First-principles data

tetragonal La3 N3 Pd2 Si2 (space group I4/mmm) / DFT-PBEsol / formation enthalpy: -1.26 eV atom⁻¹
Ba1 Cu1 Ge3, thin (100)-oriented layer, around 9 Å in thickness, indices relative to the ordered structure's axes / optPBE-vdW (remark: doubtful) / density of electronic states g(E) within roughly 0.2 eV on either side of the Fermi level: 0.312 states/eV per atom
Ti3NbGe5Si3 (space group P2), Cu substituting for Ge (next to 4 Ge, 1 Nb, 5 Si and 4 Ti), 1 in 15 / DFT-PBEsol / density of electronic states g(E) within roughly 0.4 eV on either side of the Fermi level: 0.386 states/eV per atom
TiMo4S8Se2 (space group Cm), sheet, 2 layers / HSE03 (remark: doubtful) / work function: 5.85 eV
tetragonal Ir1 Ni5 Zn4 (space group P4/mmm) / DFT-PBEsol / stiffness matrix element C33: 229.4 GPa / stiffness matrix element C44: 128.5 GPa / Voigt-Reuss-Hill Poisson ratio ν_VRH: 0.305 / polycrystalline longitudinal sound velocity: 5.383 km s⁻¹ / transverse acoustic velocity vT in polycrystalline form: 2.850 km s⁻¹ / Debye temperature from elastic constants: 418.5 K
monoclinic Se3 Te1 Zr2 (space group Cm), two-dimensional (2D) nanosheet, 1-layer / HSE03 / theoretical VBM–CBM gap: 0.36 eV
(001)-oriented orthorhombic magnesium silicide surface (space group Pnma), film 12.0 angstroms in thickness / r²SCAN+D4 / density of electronic states g(E) within roughly 0.2 eV on either side of the Fermi level: 0.156 states/eV per atom
tetragonal Al8 Ir1 Ti2 (space group P4/mmm) / PBEsol+D3(BJ)-ATM / density of electronic states g(E) within roughly 0.4 eV on either side of the Fermi level: 0.459 states/eV per atom
orthorhombic Al3 In5 O12 (space group Imm2) / HSEsol / conduction-band effective mass: 0.27 m₀
orthorhombic Cu1 Pt1 Sb1 (space group Cmce) / MACE-MPA-0 (machine-learned potential) / atomic volume: 18.0 Å³/atom
(10-10)-oriented hexagonal Au1 Sb1 Yb1 surface (space group P6_3mc), film 8.1 angstroms in thickness / DFT-PBEsol / work function: 4.41 eV
cubic C4 Mo3 Ta1 (space group Pm-3m) / DFT-r2SCAN / mass per unit volume: 10.13 g/cc / mean nearest-neighbor separation: 2.196 Å / cell length a: 4.393 Å / mean separation ⟨d⟩ between tantalum and its 6 closest neighbors: 2.196 Å / mean separation ⟨d⟩ between molybdenum and its 6 closest neighbors: 2.196 Å
Ti5Al11 (space group P4mm) / TM / density of electronic states g(E) within roughly 0.4 eV on either side of the Fermi level: 0.464 states/eV per atom
triclinic Ba2 La1 O6 Ru1 (space group P-1), Ge atom occupying an O lattice site (GeO) (site 2 of 3), substituted fraction x = 1/18 / CAM-B3LYP (remark: not the ground state) / theoretical highest occupied to lowest unoccupied eigenvalue gap: 4.208 eV / total spin magnetic moment of the cell: 7 Bohr magnetons / maximum atom-resolved spin moment: 1.895 Bohr magnetons
tetragonal Co8 Ni3 Pt1 W4 (space group I4/mmm) / MACE-MPA-0 (machine-learned potential) / formation enthalpy: -0.03 eV atom⁻¹
V2Al3 (space group P4/m) / DFT-PBEsol / density of electronic states g(E) within roughly 0.2 eV on either side of the Fermi level: 0.709 states/eV per atom / Hill shear modulus: 79.45 GPa / E_Hill: 200.7 GPa / stiffness matrix element C11: 233.9 GPa / stiffness matrix element C12: 78.80 GPa / stiffness matrix element C13: 113.9 GPa
(110)-oriented cubic Co2 Mg1 Zr1 surface (space group Fm-3m), film 8.6 angstroms in thickness / HSEsol+SOC / density of electronic states g(E) within roughly 0.2 eV on either side of the Fermi level: 0.385 states/eV per atom
CsCl-type RhIn (space group Pm-3m), Sn substituting for Rh, 1 in 16 / DFT-PBEsol / substitution energy: 2.71 eV
monoclinic B2 Co1 La1 (space group Cc) / DFT-PBEsol / atomic volume: 14.6 Å³/atom
(100)-oriented triclinic Au2 Cu3 Pt2 surface (space group P-1), film 8.1 angstroms in thickness / r²SCAN+SOC / density of electronic states g(E) within roughly 0.2 eV on either side of the Fermi level: 0.506 states/eV per atom
tetragonal Ba5 Ga1 Mg4 (space group P4/mmm) / PET-OMAD-S (machine-learned potential) / Hill shear modulus: 10.09 GPa / E_Hill: 25.54 GPa / stiffness matrix element C11: 25.05 GPa / stiffness matrix element C12: 13.70 GPa / stiffness matrix element C13: 15.59 GPa / stiffness matrix element C33: 24.04 GPa
rhombohedral Ag1 C1 N1 O1 (space group R-3), neutral C-site vacancy (VC), 24-atom supercell, elemental reference states / SevenNet-0 (machine-learned potential) (remark: doubtful: it relaxed to a cell whose proportions differ from the given one's by over 8%) / formation energy E_f: 0.53 eV
rhombohedral tungsten disulfide, two-dimensional (2D) nanosheet, 4-layer slab / TASK (remark: doubtful) / conduction band minimum below the vacuum level: 3.92 eV
cubic Al1 Cr4 Te8 (space group F-43m), neutral Cr-site vacancy (VCr), 26-atom supercell, elemental reference states / MACE-MPA-0 (machine-learned potential) / formation energy E_f: 1.68 eV
(100)-oriented tetragonal Ge2 Ni2 Yb1 surface (space group I4/mmm), film 8.0 angstroms in thickness / DFT-PBEsol (remark: doubtful) / density of electronic states g(E) within roughly 0.2 eV on either side of the Fermi level: 1.645 states/eV per atom
(010)-oriented monoclinic Al2 N1 P1 surface (space group Cm), film 3.5 angstroms in thickness / DFT-r2SCAN / γ_surf: 0.76 J/m²
(010)-oriented orthorhombic Cr1 Ir5 surface (space group Cmmm), film 22.7 angstroms in thickness / DFT-PBEsol / net magnetic moment μ: 0.12 μ_B/atom
BaAuSn (space group P63/mmc), (11-20) surface, 4.7 Å film / DFT-r2SCAN / density of electronic states g(E) within roughly 0.2 eV on either side of the Fermi level: 1.145 states/eV per atom
Mo4S2Se3Te3 (space group P1) / r²SCAN0 / theoretical largest eigenvalue gap in the neighborhood of the Fermi level: 1.960 eV / theoretical highest occupied to lowest unoccupied eigenvalue gap: 1.960 eV
(100)-oriented orthorhombic Co2 Ga5 Sr1 surface (space group Immm), film 4.0 angstroms in thickness / DFT-PBEsol / density of electronic states g(E) within roughly 0.2 eV on either side of the Fermi level: 0.527 states/eV per atom
InAlS3, Cl substituting for S (site 1 of 3) in a sheet, 1 in 24 / DFT-PBEsol (remark: doubtful) / work function: 4.50 eV
(110)-oriented orthorhombic Ag3 Cu7 surface (space group Pmmm), film 4.0 angstroms in thickness / WC (remark: doubtful: it includes the strain energy of another functional's geometry) / γ_surf: 1.55 J/m²